With r2SCAN+D3(BJ), we obtain for CuAgGeS2Te in P1 an energy of mixing from Ag2GeS2Te and Cu2GeS2Te in the Imm2 structure of -2.667 meV/atom.